Relaxed structures from a DFT study of these cases:
- a 2-atom Zn cluster on TiN(111), with a full layer of NH in the places of the next N
- a single Zn adatom on TiN(111), with a full layer of NH in the places of the next N
- a 3-atom Zn cluster on TiN(111), with a full layer of NH in the places of the next N
- a 4-atom Zn cluster on TiN(111), with a full layer of NH in the places of the next N
- a 5-atom Zn cluster on TiN(111), with a full layer of NH in the places of the next N
- a 6-atom Zn cluster on TiN(111), with a full layer of NH in the places of the next N

They can include metastable forms and reference structures, such as a clean host or a free molecule. Learned potentials proposed many of the starting structures, and made any amorphous part.

A slab (H12N48O12Ti48Zn), relaxed in r2SCAN+rVV10 with the first 48 atoms held:
121
Lattice="10.3475 0 0 -5.1737 8.9612 0 0 0 28.9" pbc="T T F"
O 1.725 0 2
O 6.898 0 2
O -0.862 1.494 2
O 4.311 1.494 2
O 1.725 2.987 2
O 6.898 2.987 2
O -0.862 4.481 2
O 4.311 4.481 2
O -3.449 5.974 2
O 1.725 5.974 2
O -0.862 7.468 2
O 4.311 7.468 2
Ti 3.449 0 2.95
Ti 8.623 0 2.95
Ti 0.862 1.494 2.95
Ti 6.036 1.494 2.95
Ti -1.725 2.987 2.95
Ti 3.449 2.987 2.95
Ti 0.862 4.481 2.95
Ti 6.036 4.481 2.95
Ti -1.725 5.974 2.95
Ti 3.449 5.974 2.95
Ti -4.312 7.468 2.95
Ti 0.862 7.468 2.95
N 0 0 4.17
N 5.174 0 4.17
N 2.587 1.494 4.17
N 7.761 1.494 4.17
N 0 2.987 4.17
N 5.174 2.987 4.17
N -2.587 4.481 4.17
N 2.587 4.481 4.17
N 0 5.974 4.17
N 5.174 5.974 4.17
N -2.587 7.468 4.17
N 2.587 7.468 4.17
Ti 1.725 0 5.389
Ti 6.898 0 5.389
Ti -0.862 1.494 5.389
Ti 4.311 1.494 5.389
Ti 1.725 2.987 5.389
Ti 6.898 2.987 5.389
Ti -0.862 4.481 5.389
Ti 4.311 4.481 5.389
Ti -3.449 5.974 5.389
Ti 1.725 5.974 5.389
Ti -0.862 7.468 5.389
Ti 4.311 7.468 5.389
N 3.449 0 6.604
N 8.623 0.001 6.605
N 0.862 1.494 6.605
N 6.037 1.494 6.605
N -1.724 2.987 6.605
N 3.45 2.987 6.605
N 0.862 4.481 6.605
N 6.036 4.481 6.605
N -1.725 5.974 6.605
N 3.449 5.974 6.604
N -4.311 7.468 6.604
N 0.862 7.468 6.605
Ti 0 0 7.823
Ti 5.174 0 7.822
Ti 2.587 1.494 7.822
Ti 7.761 1.495 7.824
Ti -0.001 2.987 7.824
Ti 5.174 2.987 7.823
Ti -2.586 4.48 7.824
Ti 2.587 4.481 7.822
Ti 0 5.974 7.823
Ti 5.174 5.975 7.822
Ti -2.587 7.468 7.822
Ti 2.587 7.468 7.822
N 1.725 0 9.045
N 6.898 -0.001 9.044
N -0.863 1.495 9.047
N 4.311 1.494 9.045
N 1.726 2.987 9.044
N 6.899 2.987 9.047
N -0.863 4.48 9.047
N 4.311 4.481 9.045
N -3.45 5.976 9.044
N 1.725 5.975 9.045
N -0.862 7.469 9.045
N 4.312 7.467 9.045
Ti 3.45 0.001 10.275
Ti 8.624 0 10.273
Ti 0.863 1.493 10.273
Ti 6.035 1.495 10.273
Ti -1.724 2.988 10.288
Ti 3.449 2.988 10.278
Ti 0.863 4.483 10.273
Ti 6.035 4.481 10.273
Ti -1.723 5.976 10.273
Ti 3.45 5.975 10.276
Ti -4.311 7.469 10.278
Ti 0.863 7.469 10.277
N 0 0.001 11.347
N 5.175 0.001 11.347
N 2.586 1.494 11.347
N 7.759 1.49 11.347
N 0.005 2.988 11.347
N 5.174 2.988 11.347
N -2.589 4.485 11.347
N 2.586 4.481 11.347
N 0 5.975 11.346
N 5.175 5.974 11.347
N -2.586 7.468 11.347
N 2.588 7.469 11.347
H -0.004 0.005 12.362
H 5.173 0.001 12.362
H 7.733 1.445 12.362
H 2.585 1.491 12.362
H 0.057 2.984 12.362
H 5.18 2.987 12.361
H 2.585 4.481 12.362
H 7.73 4.528 12.362
H -0.004 5.967 12.361
H 5.173 5.971 12.362
H -2.586 7.466 12.362
H 2.588 7.467 12.362
Zn -1.72 2.989 14.281

A slab (H12N48O12Ti48Zn), relaxed in r2SCAN+rVV10 with the first 48 atoms held:
121
Lattice="10.3475 0 0 -5.1737 8.9612 0 0 0 28.9" pbc="T T F"
O 1.725 0 2
O 6.898 0 2
O -0.862 1.494 2
O 4.311 1.494 2
O 1.725 2.987 2
O 6.898 2.987 2
O -0.862 4.481 2
O 4.311 4.481 2
O -3.449 5.974 2
O 1.725 5.974 2
O -0.862 7.468 2
O 4.311 7.468 2
Ti 3.449 0 2.95
Ti 8.623 0 2.95
Ti 0.862 1.494 2.95
Ti 6.036 1.494 2.95
Ti -1.725 2.987 2.95
Ti 3.449 2.987 2.95
Ti 0.862 4.481 2.95
Ti 6.036 4.481 2.95
Ti -1.725 5.974 2.95
Ti 3.449 5.974 2.95
Ti -4.312 7.468 2.95
Ti 0.862 7.468 2.95
N 0 0 4.17
N 5.174 0 4.17
N 2.587 1.494 4.17
N 7.761 1.494 4.17
N 0 2.987 4.17
N 5.174 2.987 4.17
N -2.587 4.481 4.17
N 2.587 4.481 4.17
N 0 5.974 4.17
N 5.174 5.974 4.17
N -2.587 7.468 4.17
N 2.587 7.468 4.17
Ti 1.725 0 5.389
Ti 6.898 0 5.389
Ti -0.862 1.494 5.389
Ti 4.311 1.494 5.389
Ti 1.725 2.987 5.389
Ti 6.898 2.987 5.389
Ti -0.862 4.481 5.389
Ti 4.311 4.481 5.389
Ti -3.449 5.974 5.389
Ti 1.725 5.974 5.389
Ti -0.862 7.468 5.389
Ti 4.311 7.468 5.389
N 3.449 0 6.604
N 8.623 0.001 6.605
N 0.862 1.494 6.605
N 6.036 1.494 6.604
N -1.724 2.987 6.605
N 3.449 2.987 6.604
N 0.862 4.48 6.604
N 6.036 4.48 6.604
N -1.725 5.974 6.604
N 3.449 5.975 6.604
N -4.312 7.468 6.604
N 0.863 7.468 6.604
Ti -0.001 0.001 7.825
Ti 5.172 -0.001 7.819
Ti 2.588 1.493 7.821
Ti 7.762 1.493 7.825
Ti -0.001 2.986 7.825
Ti 5.172 2.987 7.819
Ti -2.588 4.481 7.821
Ti 2.587 4.481 7.819
Ti 0 5.975 7.819
Ti 5.174 5.973 7.82
Ti -2.587 7.467 7.82
Ti 2.586 7.466 7.821
N 1.726 0.001 9.045
N 4.31 1.494 9.044
N 1.726 2.987 9.044
N 6.898 2.989 9.044
N -0.864 4.482 9.044
N 4.311 4.481 9.045
N -3.449 5.973 9.045
N 1.725 5.975 9.044
N -0.862 7.468 9.045
N 4.31 7.467 9.045
N 1.724 8.96 9.044
N -0.862 1.494 9.053
Ti 3.446 0 10.276
Ti 8.625 0.003 10.282
Ti 0.861 1.495 10.282
Ti 6.029 1.495 10.264
Ti -1.723 2.986 10.283
Ti 3.447 2.989 10.276
Ti 0.866 4.488 10.264
Ti 6.038 4.478 10.276
Ti -1.722 5.973 10.275
Ti 3.452 5.978 10.276
Ti -4.307 7.462 10.266
Ti 0.863 7.472 10.276
N 5.174 0.002 11.345
N 7.756 1.494 11.344
N 0.003 2.992 11.344
N 5.174 2.986 11.345
N 2.586 4.482 11.345
N 0.001 5.974 11.345
N 5.175 5.975 11.345
N -2.588 7.467 11.345
N -5.171 8.957 11.344
N 2.586 1.494 11.35
N -2.586 4.48 11.35
N 2.587 7.469 11.35
H 5.17 0.004 12.36
H 2.584 1.493 12.365
H 7.667 1.49 12.357
H 5.17 2.983 12.36
H 0.048 3.064 12.357
H -2.587 4.479 12.365
H 2.585 4.485 12.36
H 0.004 5.974 12.36
H 5.178 5.973 12.36
H -2.588 7.463 12.36
H 2.587 7.47 12.365
H -5.131 8.886 12.357
Zn 9.472 1.507 14.2

A slab (H12N48O12Ti48Zn), relaxed in RPBE with the first 48 atoms held:
121
Lattice="10.3475 0 0 -5.1737 8.9612 0 0 0 28.9" pbc="T T F"
O 1.725 0 2
O 6.898 0 2
O -0.862 1.494 2
O 4.311 1.494 2
O 1.725 2.987 2
O 6.898 2.987 2
O -0.862 4.481 2
O 4.311 4.481 2
O -3.449 5.974 2
O 1.725 5.974 2
O -0.862 7.468 2
O 4.311 7.468 2
Ti 3.449 0 2.95
Ti 8.623 0 2.95
Ti 0.862 1.494 2.95
Ti 6.036 1.494 2.95
Ti -1.725 2.987 2.95
Ti 3.449 2.987 2.95
Ti 0.862 4.481 2.95
Ti 6.036 4.481 2.95
Ti -1.725 5.974 2.95
Ti 3.449 5.974 2.95
Ti -4.312 7.468 2.95
Ti 0.862 7.468 2.95
N 0 0 4.17
N 5.174 0 4.17
N 2.587 1.494 4.17
N 7.761 1.494 4.17
N 0 2.987 4.17
N 5.174 2.987 4.17
N -2.587 4.481 4.17
N 2.587 4.481 4.17
N 0 5.974 4.17
N 5.174 5.974 4.17
N -2.587 7.468 4.17
N 2.587 7.468 4.17
Ti 1.725 0 5.389
Ti 6.898 0 5.389
Ti -0.862 1.494 5.389
Ti 4.311 1.494 5.389
Ti 1.725 2.987 5.389
Ti 6.898 2.987 5.389
Ti -0.862 4.481 5.389
Ti 4.311 4.481 5.389
Ti -3.449 5.974 5.389
Ti 1.725 5.974 5.389
Ti -0.862 7.468 5.389
Ti 4.311 7.468 5.389
N 3.449 0 6.639
N 8.623 0 6.639
N 0.862 1.494 6.639
N 6.036 1.494 6.639
N -1.725 2.987 6.639
N 3.449 2.987 6.639
N 0.862 4.481 6.639
N 6.036 4.481 6.639
N -1.725 5.974 6.639
N 3.449 5.974 6.639
N -4.312 7.468 6.639
N 0.862 7.468 6.639
Ti 0 0 7.882
Ti 5.174 0 7.881
Ti 2.587 1.494 7.881
Ti 7.761 1.494 7.883
Ti -0.001 2.987 7.883
Ti 5.173 2.987 7.882
Ti -2.587 4.48 7.883
Ti 2.587 4.48 7.881
Ti 0 5.975 7.882
Ti 5.174 5.974 7.881
Ti -2.587 7.468 7.881
Ti 2.587 7.468 7.881
N 1.725 0 9.122
N 6.898 -0.001 9.122
N -0.862 1.494 9.123
N 4.311 1.493 9.122
N 1.726 2.987 9.122
N 6.898 2.987 9.123
N -0.862 4.481 9.123
N 4.312 4.481 9.122
N -3.45 5.975 9.121
N 1.725 5.974 9.122
N -0.863 7.468 9.122
N 4.311 7.468 9.122
Ti 3.449 0 10.372
Ti 8.623 0.001 10.371
Ti 0.862 1.494 10.371
Ti 6.036 1.494 10.371
Ti -1.724 2.987 10.376
Ti 3.449 2.987 10.373
Ti 0.862 4.481 10.371
Ti 6.036 4.48 10.371
Ti -1.724 5.974 10.371
Ti 3.449 5.974 10.372
Ti -4.311 7.468 10.373
Ti 0.863 7.468 10.373
N 0 0 11.47
N 5.174 0 11.47
N 2.587 1.494 11.47
N 7.76 1.493 11.471
N 0.001 2.987 11.471
N 5.174 2.987 11.47
N -2.587 4.481 11.471
N 2.587 4.481 11.47
N 0 5.974 11.47
N 5.174 5.975 11.47
N -2.587 7.468 11.47
N 2.587 7.468 11.47
H 0 -0.001 12.49
H 5.174 0.002 12.49
H 2.585 1.493 12.49
H 7.758 1.489 12.492
H 0.005 2.987 12.492
H 5.173 2.987 12.49
H -2.589 4.484 12.492
H 2.585 4.481 12.49
H 0 5.974 12.49
H 5.174 5.972 12.49
H -2.586 7.466 12.49
H 2.588 7.469 12.49
Zn -1.724 2.996 15.188

A slab (H12N48O12Ti48Zn), relaxed in PBEsol with the first 48 atoms held:
121
Lattice="10.3475 0 0 -5.1737 8.9612 0 0 0 28.9" pbc="T T F"
O 1.725 0 2
O 6.898 0 2
O -0.862 1.494 2
O 4.311 1.494 2
O 1.725 2.987 2
O 6.898 2.987 2
O -0.862 4.481 2
O 4.311 4.481 2
O -3.449 5.974 2
O 1.725 5.974 2
O -0.862 7.468 2
O 4.311 7.468 2
Ti 3.449 0 2.95
Ti 8.623 0 2.95
Ti 0.862 1.494 2.95
Ti 6.036 1.494 2.95
Ti -1.725 2.987 2.95
Ti 3.449 2.987 2.95
Ti 0.862 4.481 2.95
Ti 6.036 4.481 2.95
Ti -1.725 5.974 2.95
Ti 3.449 5.974 2.95
Ti -4.312 7.468 2.95
Ti 0.862 7.468 2.95
N 0 0 4.17
N 5.174 0 4.17
N 2.587 1.494 4.17
N 7.761 1.494 4.17
N 0 2.987 4.17
N 5.174 2.987 4.17
N -2.587 4.481 4.17
N 2.587 4.481 4.17
N 0 5.974 4.17
N 5.174 5.974 4.17
N -2.587 7.468 4.17
N 2.587 7.468 4.17
Ti 1.725 0 5.389
Ti 6.898 0 5.389
Ti -0.862 1.494 5.389
Ti 4.311 1.494 5.389
Ti 1.725 2.987 5.389
Ti 6.898 2.987 5.389
Ti -0.862 4.481 5.389
Ti 4.311 4.481 5.389
Ti -3.449 5.974 5.389
Ti 1.725 5.974 5.389
Ti -0.862 7.468 5.389
Ti 4.311 7.468 5.389
N 3.449 0 6.592
N 8.623 0.001 6.592
N 0.862 1.494 6.592
N 6.037 1.494 6.592
N -1.725 2.987 6.593
N 3.449 2.987 6.592
N 0.862 4.48 6.592
N 6.036 4.481 6.592
N -1.725 5.974 6.592
N 3.449 5.974 6.592
N -4.312 7.468 6.592
N 0.862 7.468 6.592
Ti 0 0 7.802
Ti 5.174 0 7.8
Ti 2.587 1.494 7.8
Ti 7.761 1.494 7.804
Ti -0.001 2.987 7.804
Ti 5.174 2.987 7.801
Ti -2.586 4.48 7.804
Ti 2.587 4.481 7.8
Ti 0 5.974 7.802
Ti 5.174 5.974 7.8
Ti -2.587 7.468 7.8
Ti 2.587 7.468 7.8
N 1.725 0 9.013
N -0.863 1.494 9.015
N 4.311 1.494 9.013
N 1.726 2.987 9.012
N 6.899 2.987 9.015
N -0.863 4.48 9.016
N 4.311 4.481 9.013
N -3.45 5.975 9.012
N 1.725 5.975 9.013
N -0.862 7.468 9.013
N 4.311 7.467 9.013
N 1.724 8.96 9.012
Ti 3.449 0 10.229
Ti 8.624 0 10.228
Ti 0.862 1.492 10.227
Ti 6.035 1.495 10.228
Ti -1.724 2.987 10.242
Ti 3.449 2.987 10.231
Ti 0.862 4.482 10.228
Ti 6.035 4.48 10.227
Ti -1.723 5.975 10.228
Ti 3.449 5.974 10.229
Ti -4.311 7.467 10.231
Ti 0.863 7.469 10.232
N 5.174 0.001 11.303
N 2.586 1.494 11.303
N 7.759 1.49 11.306
N 0.004 2.987 11.306
N 5.173 2.987 11.302
N -2.589 4.484 11.306
N 2.586 4.481 11.303
N 0.001 5.975 11.302
N 5.174 5.974 11.303
N -2.587 7.468 11.303
N 2.587 7.468 11.303
N -5.173 8.96 11.302
H -0.004 0.007 12.325
H 5.173 0.002 12.326
H 2.585 1.492 12.326
H 7.739 1.456 12.333
H 0.044 2.987 12.333
H 5.182 2.987 12.325
H -2.609 4.518 12.333
H 2.585 4.481 12.326
H -0.004 5.966 12.326
H 5.173 5.972 12.326
H -2.585 7.467 12.326
H 2.589 7.469 12.326
Zn -1.723 2.99 14.137

A slab (H12N48O12Ti48Zn2), relaxed in r2SCAN+rVV10 with the first 48 atoms held:
122
Lattice="10.3475 0 0 -5.1737 8.9612 0 0 0 28.9" pbc="T T F"
O 1.725 0 2
O 6.898 0 2
O -0.862 1.494 2
O 4.311 1.494 2
O 1.725 2.987 2
O 6.898 2.987 2
O -0.862 4.481 2
O 4.311 4.481 2
O -3.449 5.974 2
O 1.725 5.974 2
O -0.862 7.468 2
O 4.311 7.468 2
Ti 3.449 0 2.95
Ti 8.623 0 2.95
Ti 0.862 1.494 2.95
Ti 6.036 1.494 2.95
Ti -1.725 2.987 2.95
Ti 3.449 2.987 2.95
Ti 0.862 4.481 2.95
Ti 6.036 4.481 2.95
Ti -1.725 5.974 2.95
Ti 3.449 5.974 2.95
Ti -4.312 7.468 2.95
Ti 0.862 7.468 2.95
N 0 0 4.17
N 5.174 0 4.17
N 2.587 1.494 4.17
N 7.761 1.494 4.17
N 0 2.987 4.17
N 5.174 2.987 4.17
N -2.587 4.481 4.17
N 2.587 4.481 4.17
N 0 5.974 4.17
N 5.174 5.974 4.17
N -2.587 7.468 4.17
N 2.587 7.468 4.17
Ti 1.725 0 5.389
Ti 6.898 0 5.389
Ti -0.862 1.494 5.389
Ti 4.311 1.494 5.389
Ti 1.725 2.987 5.389
Ti 6.898 2.987 5.389
Ti -0.862 4.481 5.389
Ti 4.311 4.481 5.389
Ti -3.449 5.974 5.389
Ti 1.725 5.974 5.389
Ti -0.862 7.468 5.389
Ti 4.311 7.468 5.389
N 3.449 0 6.606
N 8.622 0.001 6.606
N 0.862 1.494 6.606
N 6.036 1.494 6.607
N -1.725 2.987 6.606
N 3.45 2.987 6.606
N 0.862 4.481 6.606
N 6.036 4.48 6.607
N -1.725 5.973 6.606
N 3.449 5.974 6.606
N -4.312 7.467 6.606
N 0.862 7.468 6.606
Ti 0 0 7.822
Ti 5.173 0.001 7.824
Ti 2.586 1.493 7.822
Ti 7.759 1.494 7.827
Ti 0 2.987 7.823
Ti 5.175 2.987 7.827
Ti 2.586 4.481 7.822
Ti 7.759 4.48 7.826
Ti -0.001 5.974 7.821
Ti 5.174 5.974 7.824
Ti -2.587 7.468 7.822
Ti 2.586 7.467 7.823
N 1.724 0 9.046
N 6.898 0 9.048
N -0.861 1.493 9.045
N 4.311 1.492 9.048
N 1.723 2.987 9.046
N -0.861 4.481 9.045
N 4.311 4.483 9.047
N -3.45 5.974 9.048
N 1.724 5.974 9.046
N -0.862 7.468 9.045
N 4.311 7.468 9.045
N 6.897 2.987 9.052
Ti 3.448 0.002 10.279
Ti 0.86 1.494 10.28
Ti 6.037 1.494 10.289
Ti -1.724 2.987 10.273
Ti 3.444 2.987 10.268
Ti 0.861 4.482 10.28
Ti 6.038 4.481 10.286
Ti -1.723 5.977 10.275
Ti 3.449 5.973 10.28
Ti -4.31 7.467 10.276
Ti 0.864 7.469 10.275
Ti 3.451 8.959 10.275
N 0 -0.001 11.348
N 2.586 1.495 11.347
N 7.766 1.493 11.348
N -0.001 2.987 11.349
N 5.168 2.987 11.348
N -2.581 4.481 11.347
N 2.588 4.48 11.348
N 0 5.975 11.348
N 5.173 5.976 11.348
N -2.586 7.468 11.348
N 2.588 7.467 11.348
N -0.001 8.959 11.349
H 2.589 1.492 12.362
H 7.822 1.482 12.364
H -0.003 2.989 12.363
H 5.073 2.993 12.362
H -2.529 4.497 12.364
H 2.59 4.482 12.363
H 0.001 5.984 12.363
H 5.164 6.011 12.366
H -2.592 7.457 12.363
H 2.581 7.478 12.363
H -0.016 8.917 12.366
H 5.175 8.953 12.363
Zn 6.066 1.542 14.258
Zn 6.08 4.421 14.271

A slab (H12N48O12Ti48Zn2), relaxed in r2SCAN+rVV10 with the first 48 atoms held:
122
Lattice="10.3475 0 0 -5.1737 8.9612 0 0 0 28.9" pbc="T T F"
O 1.725 0 2
O 6.898 0 2
O -0.862 1.494 2
O 4.311 1.494 2
O 1.725 2.987 2
O 6.898 2.987 2
O -0.862 4.481 2
O 4.311 4.481 2
O -3.449 5.974 2
O 1.725 5.974 2
O -0.862 7.468 2
O 4.311 7.468 2
Ti 3.449 0 2.95
Ti 8.623 0 2.95
Ti 0.862 1.494 2.95
Ti 6.036 1.494 2.95
Ti -1.725 2.987 2.95
Ti 3.449 2.987 2.95
Ti 0.862 4.481 2.95
Ti 6.036 4.481 2.95
Ti -1.725 5.974 2.95
Ti 3.449 5.974 2.95
Ti -4.312 7.468 2.95
Ti 0.862 7.468 2.95
N 0 0 4.17
N 5.174 0 4.17
N 2.587 1.494 4.17
N 7.761 1.494 4.17
N 0 2.987 4.17
N 5.174 2.987 4.17
N -2.587 4.481 4.17
N 2.587 4.481 4.17
N 0 5.974 4.17
N 5.174 5.974 4.17
N -2.587 7.468 4.17
N 2.587 7.468 4.17
Ti 1.725 0 5.389
Ti 6.898 0 5.389
Ti -0.862 1.494 5.389
Ti 4.311 1.494 5.389
Ti 1.725 2.987 5.389
Ti 6.898 2.987 5.389
Ti -0.862 4.481 5.389
Ti 4.311 4.481 5.389
Ti -3.449 5.974 5.389
Ti 1.725 5.974 5.389
Ti -0.862 7.468 5.389
Ti 4.311 7.468 5.389
N 3.449 0 6.605
N 8.623 0.001 6.606
N 0.862 1.494 6.606
N 6.037 1.494 6.606
N -1.724 2.987 6.607
N 3.448 2.987 6.604
N 0.862 4.48 6.607
N 6.037 4.481 6.606
N -1.725 5.973 6.606
N 3.448 5.974 6.605
N -4.312 7.468 6.605
N 0.862 7.467 6.605
Ti 5.173 0 7.82
Ti 10.346 0 7.824
Ti 2.589 1.494 7.822
Ti 7.761 1.494 7.826
Ti -0.003 2.987 7.83
Ti 5.171 2.987 7.821
Ti -2.586 4.48 7.827
Ti 2.589 4.481 7.823
Ti -0.001 5.974 7.825
Ti 5.173 5.974 7.82
Ti -2.589 7.469 7.822
Ti 2.585 7.466 7.822
N 4.31 1.494 9.045
N 1.727 2.987 9.044
N 6.9 2.987 9.047
N 4.31 4.481 9.046
N -3.449 5.975 9.045
N 1.726 5.975 9.046
N -0.863 7.468 9.046
N 4.31 7.467 9.045
N -3.448 8.96 9.044
N 1.724 8.96 9.044
N 9.483 1.494 9.052
N -0.864 4.48 9.053
Ti 8.627 0.004 10.279
Ti 0.866 1.487 10.27
Ti 6.029 1.497 10.267
Ti -1.722 2.987 10.3
Ti 3.444 2.988 10.28
Ti 0.864 4.486 10.272
Ti 6.029 4.479 10.268
Ti -1.722 5.971 10.283
Ti 3.448 5.978 10.279
Ti -4.308 7.461 10.273
Ti 0.866 7.475 10.275
Ti -1.724 8.958 10.275
N 5.175 0.002 11.347
N 2.585 1.492 11.348
N 7.757 1.493 11.349
N 0.006 2.986 11.346
N 5.173 2.987 11.346
N 0.004 5.977 11.343
N 5.175 5.973 11.347
N -2.586 7.466 11.349
N -5.169 8.959 11.342
N 2.584 4.48 11.351
N 7.757 4.481 11.351
N 2.588 7.471 11.351
H 5.171 0.001 12.361
H 2.592 1.485 12.363
H 7.666 1.465 12.362
H 0.111 2.965 12.358
H 5.17 2.988 12.361
H 2.579 4.495 12.366
H 7.675 4.511 12.364
H 0.019 6.014 12.36
H 5.174 5.978 12.362
H -2.589 7.473 12.364
H 2.594 7.488 12.366
H 5.193 8.922 12.36
Zn -0.882 4.378 14.248
Zn 9.352 1.506 14.263

A slab (H12N48O12Ti48Zn2), relaxed in RPBE with the first 48 atoms held:
122
Lattice="10.3475 0 0 -5.1737 8.9612 0 0 0 28.9" pbc="T T F"
O 1.725 0 2
O 6.898 0 2
O -0.862 1.494 2
O 4.311 1.494 2
O 1.725 2.987 2
O 6.898 2.987 2
O -0.862 4.481 2
O 4.311 4.481 2
O -3.449 5.974 2
O 1.725 5.974 2
O -0.862 7.468 2
O 4.311 7.468 2
Ti 3.449 0 2.95
Ti 8.623 0 2.95
Ti 0.862 1.494 2.95
Ti 6.036 1.494 2.95
Ti -1.725 2.987 2.95
Ti 3.449 2.987 2.95
Ti 0.862 4.481 2.95
Ti 6.036 4.481 2.95
Ti -1.725 5.974 2.95
Ti 3.449 5.974 2.95
Ti -4.312 7.468 2.95
Ti 0.862 7.468 2.95
N 0 0 4.17
N 5.174 0 4.17
N 2.587 1.494 4.17
N 7.761 1.494 4.17
N 0 2.987 4.17
N 5.174 2.987 4.17
N -2.587 4.481 4.17
N 2.587 4.481 4.17
N 0 5.974 4.17
N 5.174 5.974 4.17
N -2.587 7.468 4.17
N 2.587 7.468 4.17
Ti 1.725 0 5.389
Ti 6.898 0 5.389
Ti -0.862 1.494 5.389
Ti 4.311 1.494 5.389
Ti 1.725 2.987 5.389
Ti 6.898 2.987 5.389
Ti -0.862 4.481 5.389
Ti 4.311 4.481 5.389
Ti -3.449 5.974 5.389
Ti 1.725 5.974 5.389
Ti -0.862 7.468 5.389
Ti 4.311 7.468 5.389
N 3.449 0 6.639
N 8.623 0.001 6.639
N 0.862 1.494 6.639
N 6.036 1.494 6.639
N -1.725 2.987 6.639
N 3.449 2.987 6.639
N 0.862 4.481 6.639
N 6.036 4.481 6.639
N -1.725 5.974 6.639
N 3.449 5.974 6.639
N -4.312 7.468 6.639
N 0.862 7.468 6.639
Ti -0.001 0 7.881
Ti 5.174 0.001 7.882
Ti 2.587 1.494 7.881
Ti 7.76 1.494 7.882
Ti -0.001 2.987 7.882
Ti 5.174 2.987 7.882
Ti -2.587 4.481 7.882
Ti 2.587 4.481 7.881
Ti -0.001 5.974 7.881
Ti 5.174 5.973 7.882
Ti -2.587 7.468 7.881
Ti 2.587 7.468 7.881
N 1.725 0 9.121
N 6.898 0 9.122
N -0.862 1.494 9.122
N 4.311 1.494 9.123
N 1.725 2.987 9.122
N 6.898 2.987 9.123
N -0.862 4.481 9.122
N 4.311 4.481 9.122
N -3.449 5.974 9.122
N 1.725 5.974 9.121
N -0.863 7.467 9.121
N 4.311 7.468 9.121
Ti 3.449 -0.001 10.372
Ti 8.623 0.001 10.372
Ti 0.863 1.494 10.372
Ti 6.036 1.494 10.373
Ti -1.725 2.987 10.372
Ti 3.45 2.987 10.372
Ti 0.863 4.481 10.372
Ti 6.036 4.48 10.372
Ti -1.725 5.973 10.372
Ti 3.45 5.975 10.373
Ti -4.311 7.467 10.37
Ti 0.863 7.468 10.37
N 0.001 0 11.469
N 5.174 0 11.47
N 2.587 1.493 11.47
N 7.761 1.494 11.472
N 0.001 2.987 11.47
N 5.174 2.987 11.472
N -2.587 4.481 11.472
N 2.587 4.481 11.471
N 0.001 5.974 11.469
N 5.174 5.975 11.471
N -2.587 7.467 11.47
N 2.587 7.468 11.47
H 2.589 1.49 12.491
H 7.759 1.495 12.492
H 0.003 2.987 12.489
H 5.174 2.987 12.493
H 2.589 4.484 12.491
H 7.758 4.479 12.492
H 0.002 5.976 12.489
H 5.174 5.978 12.491
H -2.592 7.464 12.49
H 2.582 7.472 12.49
H -5.171 8.959 12.489
H -0.001 8.957 12.491
Zn 5.89 1.101 15.604
Zn 5.874 4.897 15.617
